Computed values

We ran transition-state theory on rev-vdW-DF2//r2SCAN+rVV10 on the reaction RuO4 → RuO4* (between the inhibitors) at a full inhibitor layer of acetylacetone (enol) (bound by Hacac → C5H7O2* + ½ H2; 3.4 per nm²) on bare TiN(100) (1.78 nm² cell, gas at 10 Pa) (remark: not checked against measurements; each molecule is taken to wait as the bound ion; from a constrained structure, not a true saddle; the top may be a constrained point on the way into the layer; with estimated vibrations) and found that its log10 of the reaction probability at 250 °C is -2.2.

When splitting of CCCH₂CH(O)CC* into co-products CCCH₂CHO* and C2* on the (110) face of tungsten is calculated with harmonic transition-state theory on r2SCAN+rVV10//rev-vdW-DF2 (remark: the same calculation in rev-vdW-DF2 missed its lab check on barriers; the barrier may be too low, as DFT didn't follow the whole path), the log10(k_1/s⁻¹), forward step, T = 200 °C is 6.4, the log10(k_1/s⁻¹), forward step, T = 300 °C is 7.7, the log10(k_1/s⁻¹), forward step, T = 400 °C is 8.6 and the lg(k_rev/s⁻¹) at 300 °C, site-normalised, unit coverages is 3.0.

We ran ωB97M-V//ωB97X-D3(BJ) on the gas-phase dissociation MeNO2⁺ → NO2⁺ + CH3 (parent molecule: nitromethane) (remark: not checked against measurements) and found that its dissociation energy (T = 0 K) is 1.18 eV.

When F⁻ formation from gaseous RuF₂Cl₂ by electron-induced ion-pair dissociation, leaving RuFCl₂⁺ is calculated with r2SCAN-D4//ωB97X-D3(BJ) (remark: not checked against measurements; a ground state's spin is unsure), the thermodynamic threshold (T = 0 K) is 9.69 eV.

We ran RPBE on r2SCAN geometries on Li on Rh's site at the coherent twin boundary on (111) in Rh (Fm-3m) (remark: not checked against measurements) and found that its ΔE_seg (site adjacent to the fault plane, nearest position, negative = segregation favored) is -0.115 eV.

We ran binary-encounter-Bethe (BEB) theory on Hartree-Fock orbitals with an ωB97M-V threshold on gaseous Re(O)Me (name: methyloxorhenium) (remark: not checked against measurements; Hartree-Fock's electronic state may differ from DFT's) and found that its ionization rate constant K_iz for Maxwellian electrons at T_e = 2 eV is 3.3e-16 m³/s, its ionization rate constant K_iz for Maxwellian electrons at T_e = 3 eV is 2.3e-15 m³/s, its ionization rate constant K_iz for Maxwellian electrons at T_e = 5 eV is 1.4e-14 m³/s and its ionization rate constant K_iz for Maxwellian electrons at T_e = 10 eV is 6.7e-14 m³/s.

When Ir(111) with 1/4 ML of substitutional Ga in the topmost layer is calculated with DFT-PBEsol (remark: the added element's arrangement is assumed), the work function is 5.3 eV.

We ran DFT (r2SCAN) on antipolar o-ZrO₂ (Pbca) with 3.12% Cd cation substitution compensated by 1.56% vacancies on the O sublattice (0 GPa, Zr₃₁CdO₆₃ quasirandom supercell, single configuration) (remark: not checked against measurements) and found that its smallest pseudocubic lattice constant is 5.046 Å, its intermediate edge length of the pseudocubic cell is 5.117 Å and its pseudocubic long-axis length is 5.273 Å.

When Au₅Sr (P6/mmm) ((11-20) single crystal, transport along [0001], fully diffuse surface scattering (p = 0)) is calculated with r2SCAN + a Boltzmann size-effect model (remark: not checked against measurements; its bulk resistivity comes from a calculation that missed its lab check), the electrical resistivity at T = 295 K for a square cross-section interconnect line with 5 nm width is 21.4 μΩ cm, the electrical resistivity at T = 295 K for a square cross-section interconnect line with 10 nm width is 14.5 μΩ cm and the electrical resistivity at T = 295 K for a square cross-section interconnect line with 20 nm width is 11.3 μΩ cm.

We ran rev-vdW-DF2//r2SCAN+rVV10 on the reaction O-[C3H9Si]* + SiH(NMe2)3 → O-SiH(NMe2)2* + [C3H9Si]NMe2 (SiH(NMe2)3 = tris(dimethylamino)silane) at a full inhibitor layer of (dimethylamino)trimethylsilane (bound by SiMe3(NMe2) + H* → SiC3H9* + C2H7N; 2.8 per nm²), less one molecule per cell, on amorphous SiO2 with 4.1 OH per nm² (1.45 nm² cell) (remark: not checked against measurements; one patch of a glass that a learned potential made; the slab has a lower form) and found that its TS energy relative to separated reactants is 1.82 eV, its barrier height measured from the adsorbed state is 2.45 eV, its ΔE, separated reactants → adsorbed products is -0.18 eV and its ΔE_r for non-interacting reactants going to non-interacting products is 0.07 eV.

We ran CCSD(T)//ωB97X-D3(BJ) on the reaction WFCl₃(g) → WFCl₂(g) + Cl(g) (remark: not checked against measurements) and found that its ΔE_diss(0 K) is 3.70 eV.

We ran r2SCAN+rVV10 on wurtzite GaN with B on 16.7% of the cation sites (stress-free, one quasi-random Ga40B8N48 cell, single domain) (remark: not checked against measurements; functionals disagree widely) and found that its e33 piezoelectric coefficient is -0.02 C/m².

When the gas-phase reaction SiMe(NMe2)3 → SiHMe(NMe2)2 + MeN=CH2 is calculated with PBE0-D3(BJ) (remark: not checked against measurements), the one-step enthalpy of the transition state relative to the reactants at 298 K is 323.0 kJ mol⁻¹ and the entropy of activation at 298 K and 1 bar (one step) is -12 J/(mol K).

When the reaction HCl* → Cl* + H* on Co/Si-terminated CoSi(100) precovered with 8.5 Cl per nm² (1.17 nm² cell) is calculated with r2SCAN+rVV10//rev-vdW-DF2 (remark: the same calculation in rev-vdW-DF2 missed its lab check on clean surfaces' barriers; the surface itself rearranges; the layer rearranges into a higher form than its reference, and a lower one may exist; the slab's lower magnetic state isn't used), the reverse activation energy relative to the separately adsorbed products is 0.48 eV.

We ran a collision-limit estimate on CCSD(T)//PBE0-D3(BJ) on the gas-phase reaction AuCl(vtms) → AuCl + SiMe3(vinyl) (vtms: vinyltrimethylsilane) (remark: not checked against measurements) and found that its maximum possible log10 k∞ at 200 °C, k∞ in s⁻¹ is -5.1, its maximum possible log10 k∞ at 300 °C, k∞ in s⁻¹ is -1.0 and its maximum possible log10 k∞ at 400 °C, k∞ in s⁻¹ is 1.9.

When an In atom (neighbours O at 2.03, 2.12, 2.15, 2.16 and 2.47 Å; nearest metal Ga at 3.10 Å; 2.49 Å from the defect) at an O vacancy (charge +1; the missing O was bonded to 3 In and 1 Zn; nearest metals In at 1.4 Å, In at 2.5 Å, In at 2.6 Å, Zn at 2.6 Å and Zn at 3.6 Å) in a-InGaZnO (In:Ga:Zn = 2:1:1) is calculated with DFT (r2SCAN) (remark: not checked against measurements; a learned potential made the glass; it may ionize in a larger cell; this method's Ga and In couplings were 30 to 70% too small in two measured radicals; the isotropic part lacks core polarization; this form is never the stable one in HSE06), the isotropic hyperfine interaction with the indium-115 nucleus is 453 MHz, the principal value of A(¹¹⁵In) with the smallest magnitude is 445 MHz, the second-strongest principal hyperfine coupling to the indium-115 nucleus is 446 MHz and the ¹¹⁵In A-tensor principal value (largest by absolute value) is 469 MHz.

We ran transition-state theory on ωB97M(2)//PBE0-D3(BJ) on the gas-phase reaction SbBr3 + H2O → SbBr2(OH) + HBr (remark: not checked against measurements; the saddle lies below the separated products; the barrier from the reactants' complex may be much higher) and found that its base-10 logarithm of the per-molecule reaction rate in s⁻¹ at 200 °C and p(co-reactant) = 100 Pa is -2.8, its base-10 logarithm of the per-molecule reaction rate in s⁻¹ at 300 °C and p(co-reactant) = 100 Pa is -1.8 and its base-10 logarithm of the per-molecule reaction rate in s⁻¹ at 400 °C and p(co-reactant) = 100 Pa is -1.1.

We ran r2SCAN+rVV10 on a surface Si atom (bonded to H, 2 Si and 4 Ti; level with the adsorbate-free surface's top heavy atom) beside reacted GeH4 (split into GeH3 (on Si and Ti) and H (on Si and Ti)) on bare C54-phase TiSi₂(001) (surface coverage 0.64 nm⁻²) (remark: the thin slab distorts; the surface is metastable, as it has a lower form; other products may be lower) and found that its bond distance R(Si–H) is 1.66 Å, its d_min(Si–Si) is 2.52 Å, its max. Si-Si bond distance is 2.59 Å, its shortest Si–Ti bond is 2.61 Å and its longest Si–Ti bond is 2.97 Å.

When the elementary step HCOOH* + F* → HCOO* + HF* on Mo(111) is calculated with harmonic transition-state theory on rev-vdW-DF2 (remark: this method missed its lab check on barriers), the log10(k_f/s⁻¹) at 200 °C, per site at unit coverages is 7.5, the log10(k_f/s⁻¹) at 300 °C, per site at unit coverages is 8.3, the log10(k_f/s⁻¹) at 400 °C, per site at unit coverages is 8.8 and the lg(k_rev/s⁻¹) at 300 °C, site-normalised, unit coverages is 11.4.

We ran DFT (r2SCAN) on an O vacancy with added NH near the interface of amorphous HfO2 on amorphous In2O3 (5.4 Å into the amorphous HfO2 from interface 1) (remark: one site in one model; a nearby site is lower; a lower state of another sort isn't counted; a lower structure may be missing; the passivant doesn't stay bonded at the defect; includes a wider rearrangement of the stack; not checked against measurements) and found that its NH binding energy (positive = bound) vs. the free radical, charge state +2 before and after is 2.81 eV, its NH binding energy referenced to the free radical (E_F at the valence band edge E_V of amorphous In₂O₃, positive if favorable) is 4.07 eV and its binding energy of NH relative to the free radical (Fermi energy at the centre of the band gap of amorphous In₂O₃, positive if favourable) is 2.94 eV.

We ran r2SCAN+rVV10 on monoclinic (P21/c) Hf0.5Zr0.5O2 with Ga on 12.5% of the cation sites and compensating vacancies on 3.12% of the O sites (clamped to the polar phase's (111) plane at +2% biaxial strain, in its own lowest orientation, one quasi-random Hf14Zr14Ga4O62 cell) and found that its effective coordination number of oxygen is 3.3 and its mean bond length around O is 2.103 Å.

We ran hybrid DFT (HSE06) on As on Ga's site near the interface of Al2O3 on As-terminated In0.5Ga0.5As(001) (2.2 Å into the In0.5Ga0.5As from interface 2, the lower As-terminated (001) face of In0.5Ga0.5As against Al2O3, at a site bonded to 4 As) (remark: one site in one model; includes a wider rearrangement of the stack; this method missed its lab check) and found that its effective electron correlation energy, U_eff, of the defect in charge state +1 is 0.09 eV.

We ran transition-state theory on RPBE//r2SCAN+rVV10 on the reaction Sn (second layer) + Si (top layer) → Sn (top layer) + Si (second layer) (direct exchange between the top two layers; the two bonded atoms swap places directly, with no adatom or vacancy to help) on H/Si(001)-(2×1) (2.36 nm² slab cell) (remark: not checked against measurements) and found that its log10 of k in 1/s for the activated step at a temperature of 400 °C is -5.8, its log10 of k in 1/s for the activated step at a temperature of 600 °C is -1.2, its log10 of k in 1/s for the activated step at a temperature of 800 °C is 1.6 and its log10 of k in 1/s for the activated step at a temperature of 1000 °C is 3.6.

We ran transition-state theory on optB88-vdW//r2SCAN+rVV10 on HfCl4 adsorbed on a full inhibitor layer of aniline (bound by aniline + OH* → C6H6N* + H2O; 2.7 per nm²) on amorphous MoO₃ with 4.1 OH/nm² (model of the native oxide on Mo) (lateral cell area: 1.46 nm²) (remark: not checked against measurements; one patch of a glass that a learned potential made; with estimated vibrations) and found that its Arrhenius activation energy for molecular desorption (250 °C) is 1.29 eV, its log10 of the molecular desorption rate constant in s⁻¹ at 150 °C is 2.4, its log10 of the molecular desorption rate constant in s⁻¹ at 250 °C is 5.4 and its log10 of the molecular desorption rate constant in s⁻¹ at 350 °C is 7.3.